compound; case; method; remark; thermodynamic threshold (T = 0 K) [eV]
gas-phase dissociative electron attachment e⁻ + ZrCp(NH2) → Zr(NH2)⁻ + Cp; -; ωB97M-V//ωB97X-D3(BJ); not checked against measurements; 4.02
the gas-phase ion-pair formation e⁻ + MoCl(NCMe) → Mo(NCMe)⁺ (rearranged) + Cl⁻ + e⁻; NCMe: acetonitrile; ωB97M-V//ωB97X-D3(BJ); "not checked against measurements; a ground state's spin is unsure"; 6.41
the gas-phase dissociative electron attachment e⁻ + Co(acac)2 → Co(acac) + acac⁻; acac: acetylacetonato; PBE0-D3(BJ)//ωB97X-D3(BJ); not checked against measurements; 1.92
the gas-phase dissociative electron attachment e⁻ + TeF5 → TeF4 + F⁻; -; B2GP-PLYP-D3(BJ)//ωB97X-D3(BJ); not checked against measurements; -1.73
gas-phase ion-pair formation e⁻ + Mo(CO)3(CNMe) → Mo(CO)3⁺ + CNMe⁻ (as loosely held pieces) + e⁻; CNMe: methyl isocyanide; PBE0-D3(BJ)//ωB97X-D3(BJ); not checked against measurements; 10.25
the gas-phase dissociative electron attachment e⁻ + NbO(NH2)3 → Nb(NH2)3⁻ + O; -; PBE0-D3(BJ)//ωB97X-D3(BJ); "not checked against measurements; a structure keeps a stray imaginary mode; a ground state's spin is unsure"; 7.55
polar dissociation of an isolated ReF2 molecule to ReF⁺ and F⁻ by electron impact; -; ωB97M-V//ωB97X-D3(BJ); not checked against measurements; 10.22
gas-phase ion-pair formation e⁻ + Mo(tBu)F5 → Mo(tBu)F4⁺ (as loosely held pieces) + F⁻ + e⁻; -; ωB97M-V//ωB97X-D3(BJ); not checked against measurements; 7.75
gas-phase EI fragmentation pathway ZrCl2(NH2)2 + e⁻ → [ZrCl2(NH2)]⁺ + NH2 + 2e⁻; -; ωB97M-V//ωB97X-D3(BJ); not checked against measurements; 11.37
appearance of S⁺ from gaseous RhS2 under electron impact (co-products: RhS + 2 e⁻); -; ωB97M-V//ωB97X-D3(BJ); "not checked against measurements; a ground state's spin is unsure; a species has a lower, rearranged form"; 13.25
non-resonant production of the Al⁺/F⁻ ion pair by electron impact on gaseous AlF; -; B2GP-PLYP-D3(BJ)//ωB97X-D3(BJ); not checked against measurements; 9.42
polar dissociation of an isolated ReO2Cl molecule to ReOCl⁺ and O⁻ by electron impact; -; r2SCAN-D4//ωB97X-D3(BJ); not checked against measurements; 14.36
fragmentation of an isolated Ni(CO)3(PF3) molecule into Ni(CO)2(PF3)⁻ and CO upon electron attachment; -; PBE0-D3(BJ)//ωB97X-D3(BJ); not checked against measurements; -0.13
gas-phase dissociative ionization e⁻ + SiMe2(SiMe3) → SiMe2 + SiMe3⁺ + 2 e⁻; -; CCSD(T)//ωB97X-D3(BJ); not checked against measurements; 8.61
gas-phase DEA channel Hf(SH)4 + e⁻ → Hf(SH)3 + SH⁻; -; CCSD(T)//ωB97X-D3(BJ); not checked against measurements; 1.87
the gas-phase ion-pair formation e⁻ + Co(NO) → Co⁺ + NO⁻ + e⁻; -; CCSD(T)//ωB97X-D3(BJ); "not checked against measurements; a ground state's spin is unsure; lacks the spin-orbit correction"; 8.72
the gas-phase dissociative electron attachment e⁻ + Sc(vinyl)Cl2 → Sc(vinyl)Cl + Cl⁻; -; PBE0-D3(BJ)//ωB97X-D3(BJ); not checked against measurements; 1.69
H-atom loss on electron ionization of gaseous Ga(O)H (products: GaO⁺ + H + 2 e⁻); -; ωB97M-V//ωB97X-D3(BJ); "not checked against measurements; unsure, as CCSD(T) disagrees"; 12.74
gas-phase dissociative ionization e⁻ + PMe2(NHMe) → PMe(NHMe)⁺ + CH3 + 2 e⁻; -; r2SCAN-D4//ωB97X-D3(BJ); not checked against measurements; 9.16
dissociative electron capture by gaseous Si2H5Cl to give SiH2ClSiH2⁻ and atomic hydrogen; parent molecule: chlorodisilane; r2SCAN-D4//ωB97X-D3(BJ); not checked against measurements; 1.48
gas-phase ion-pair formation e⁻ + ZnMe(SMe) → ZnMe⁺ + SMe⁻ + e⁻; -; CCSD(T)//ωB97X-D3(BJ); not checked against measurements; 8.92
gas-phase dissociative ionization e⁻ + CF3OO → CF3O⁺ (much stretched) + O + 2 e⁻; parent molecule: trifluoromethylperoxyl radical; ωB97M-V//ωB97X-D3(BJ); "not checked against measurements; DFT may falsely share the charge between the ion's pieces"; 15.42
gas-phase dissociative electron attachment e⁻ + AcOnBu → nBu + OAc⁻; parent molecule: butyl acetate; PBE0-D3(BJ)//ωB97X-D3(BJ); not checked against measurements; 0.56
fragmentation of an isolated SbO2(OH) molecule into SbO2⁻ and OH upon electron attachment; -; ωB97M-V//ωB97X-D3(BJ); not checked against measurements; -0.76
process e⁻ + CH2=NH → HCNH⁻ + H (DEA, gas phase); parent molecule: methanimine; ωB97M-V//ωB97X-D3(BJ); not checked against measurements; 3.63
gas-phase dissociative electron attachment e⁻ + Al(SiMe3)Cl → AlCl⁻ + SiMe3; -; CCSD(T)//ωB97X-D3(BJ); not checked against measurements; 0.91
gas-phase ion-pair formation e⁻ + Mo(Me-amd) → Mo⁺ + Me-amd⁻ + e⁻; Me-amd: N,N'-dimethylacetamidinato; r2SCAN-D4//ωB97X-D3(BJ); not checked against measurements; 8.39
gas-phase dissociative electron attachment e⁻ + Me2NNH2 → CH3N(CH2)NH2⁻ (as loosely held pieces) + H; parent molecule: 1,1-dimethylhydrazine; CCSD(T)//ωB97X-D3(BJ); not checked against measurements; 2.66
gas-phase EI fragmentation pathway Mo(O2CH)2 + e⁻ → [Mo(O2CH)]⁺ + O2CH + 2e⁻; -; ωB97M-V//ωB97X-D3(BJ); not checked against measurements; 12.21
gas-phase dissociative ionization e⁻ + InMePh → InPh + CH3⁺ + 2 e⁻; -; ωB97M-V//ωB97X-D3(BJ); not checked against measurements; 10.82
gas-phase dissociative electron attachment e⁻ + Ni(OH)(Me-amd) → Ni(Me-amd)⁻ (rearranged) + OH; Me-amd: N,N'-dimethylacetamidinato; ωB97M-V//ωB97X-D3(BJ); "not checked against measurements; spin-contaminated; lacks the spin-orbit correction"; 3.44
dissociative electron capture by gaseous SiFBr to give SiF⁻ and atomic bromine; -; ωB97M-V//ωB97X-D3(BJ); not checked against measurements; 3.19